Calculated properties

Within HSE, Cs2Y2PuS6 in C2/m is found to have a computed least direct gap of 2.24 eV.
the yttrium manganese telluride YMnTe$_3$ in P2$_1$/m, monoclinic was studied in r2SCAN+rVV10, where its formation energy equals -1.00 eV per atom.
Within r²SCAN, the cerium americium oxide CeAm$_2$O$_6$ in P-3m1, trigonal is found to have a states at the Fermi level of 0.58 per eV per atom.
When La2Se3 (I-43d) is measured, the band gap is 2.3 eV. the lanthanum selenide La$_2$Se$_3$ in P2$_1$/m, monoclinic was studied in HSE, where its computed least direct gap equals 1.40 eV and its computed band gap with spin-orbit coupling equals 1.37 eV.
Within r²SCAN, the zirconium iron antimonide ZrFe$_4$Sb in F-43m, cubic is found to have an electrons per atom (filled shells, Sb 5p) of 3.7 and a band centre from the Fermi level (filled shells, Sb 5p) of -4.51 eV.
Within r2SCAN+SOC, K$_4$SnSb$_2$F$_{14}$ in P-1, triclinic is found to have a valence spin splitting of 0.00 meV, a valence spin splitting coefficient α of 0.00 eV Å, a conduction spin splitting of 0.00 meV and a conduction spin splitting coefficient α of 0.00 eV Å.
the barium tin nitride Ba$_3$SnN in P6$_3$/mmc, hexagonal was studied in r2SCAN+rVV10, where its nearest neighbours (Ba–N) equals 2.68 Å and its nearest neighbours (Ba–Sn) equals 3.82 Å.
Within r²SCAN, the Ti-Mn-Al compound TiMn$_2$Al$_5$ in I4/mmm, tetragonal is found to have a site moments (Mn) of 2.91 μB.
BaSrCuGa in R3m was studied in r2SCAN+rVV10, where its field gradient Vzz (Ga) equals 3.09 ×10²¹ V/m², its field gradient's asymmetry (Ga) equals 0.00, its quadrupole coupling size (Ga) equals 12.8 MHz and its highest NQR line (Ga) equals 6.39 MHz.
Within r2SCAN+rVV10, the lithium beryllium iodide Li$_2$BeI$_4$ in I-42m, tetragonal is found to have a field gradient Vzz (Li) of 0.032 ×10²¹ V/m², a field gradient's asymmetry (Li) of 0.50, a quadrupole coupling size (Li) of 0.031 MHz, a highest NQR line (Li) of 0.016 MHz, a field gradient Vzz (Be) of -0.012 ×10²¹ V/m² and a field gradient's asymmetry (Be) of 0.00.
the Fe-Pd compound FePd$_4$ in I4/m, tetragonal was studied in r²SCAN, where its mean Bader charge (Fe) equals 0.84 e and its mean Bader charge (Pd) equals -0.21 e.
Ca2PdAu3Al4 in P-4m2 was studied in r²SCAN, where its bulk modulus equals 89 GPa.